DFT results

crystal  space group  theory  result
Cs2 K1 Pa1 Se4  P2/m  r²SCAN+rVV10 shifted to the HSE06 gap  index of refraction at 49° to the a-axis for a wavelength of 589 nm 2.18; real part of the refractive index for E ∥ b at 589 nm 2.43; refractive index at 32° from [001] at a wavelength of 589 nm 2.46
Ir3 Ni1 Rh12  P4/mmm  DFT (r2SCAN)  average Bader volume of Ni 10.5 Å3; average Bader volume of Rh 13.5 Å3; average Bader volume of Ir 15.2 Å3
F1 H2 O2 Y1  P2₁/m  hybrid DFT (HSE06)  calculated direct band gap 6.50 eV; bandgap calculated with spin–orbit coupling (SOC) 6.50 eV
TiRhAl  P-62m  DFT (r2SCAN)  Fermi-level DOS projected onto Ti 3d orbitals (per eV per Ti atom) 0.58; Fermi-level DOS projected onto Rh 4d orbitals (per eV per Rh atom) 0.16; Fermi-level DOS projected onto Al 3p orbitals (per eV per Al atom) 0.15
orthorhombic perovskite ZnGeO₃  -  DFT (r2SCAN)  electron density-of-states effective mass 0.26 m_e; CB effective density of states at 300 K 3.3e+18 per cm³; splitting between the lowest and second-lowest conduction bands 2.89 eV; hole effective mass m_h* 3.2 m_e; hole DOS effective mass 5.3 m_e; effective density of states in the valence band at 300 K 3.1e+20 per cm³
In1 Mg1 Zn1 Zr1  Pmmm  DFT (r2SCAN)  reflectance at 450 nm 45 %; reflectance at 550 nm 50 %; reflectance at 633 nm 49 %; reflectance at 650 nm 48 %
Ba1 Co1 Cs1 F6  Imma  r²SCAN+U  magnetic moment 0.00 μ_B/atom
Hf1 Se3 Sn1  P2₁/m  hybrid DFT (HSE06)  calculated bandgap 0.35 eV
Fe1 Ir5  P4/mmm  DFT (r2SCAN)  electron occupation of the 3d subshell per iron atom 6.5; occupied Fe 3d band center relative to the Fermi level -3.62 eV; electron occupation of the 5d subshell per iridium atom 7.9; occupied Ir 5d band center relative to the Fermi level -3.90 eV
C₃H₉AlO₉  R-3  r²SCAN+rVV10  valence-band hole effective mass within the ab plane 8.1 m_e
Ag1 Co1 F3  P-1  r²SCAN+U  electron density-of-states effective mass 0.32 m_e; CB effective density of states at 300 K 4.6e+18 per cm³; separation between E_c↑ and E_c↓ 0.15 eV; hole effective mass m_h* 7.6 m_e; hole DOS effective mass 6.3 m_e; effective density of states in the valence band at 300 K 4e+20 per cm³
Al12 Ga1 Zn3  P4/mmm  DFT (r2SCAN)  unscreened Drude plasma energy 11.03 eV; minimum Drude plasma frequency over polarization directions 10.85 eV; lowest plasmon energy 15.53 eV; plasmonic FOM (−Re ε/Im ε) at 633 nm 1.2; fraction of incident sunlight absorbed by an opaque specimen 10 %; visible light transmittance of a 10 nm film 7 %
Lu2MoO6  I-42m  DFT (r2SCAN)  bulk/shear modulus ratio 2.97; v_l 5.30 km s⁻¹; transverse speed of sound 2.55 km s⁻¹; average sound velocity 2.87 km s⁻¹; Debye characteristic temperature 359 K; κ_L,min 1.0 W m⁻¹ K⁻¹
Ba2 Si3 Zn2  Cmcm  DFT (r2SCAN)  resistivity–mean free path product along the worst axis 92.3 ×10⁻¹⁶ Ω m²
Bi1 Mg6 Zr1  Amm2  DFT (r2SCAN)  ε″ (interband, 3 eV) 17; ε″ (interband, 5 eV) 3.6
Al3 Ir1 Sc2  P6₃/mmc  DFT (r2SCAN)  logarithmic volume derivative of the magnetic moment 1.07; bulk modulus 129 GPa